Within r2SCAN with HSE06 band edges, V<sub>P</sub> in cubic ordered GaAs<sub>0.25</sub>P<sub>0.75</sub> (space group P-43m) (at the allowed chemical potentials that minimize its formation energy) is found to have an E<sub>form</sub> at the VBM (q = +3) of 1.77 eV, an E<sub>form</sub> at the VBM (q = +2) of 1.99 eV, an E<sub>form</sub> at the VBM (q = +1) of 1.90 eV, an E<sub>form</sub> at the VBM (q = 0) of 2.84 eV, an E<sub>form</sub> at the VBM (q = -1) of 3.43 eV and an E<sub>form</sub> at the VBM (q = -2) of 5.44 eV.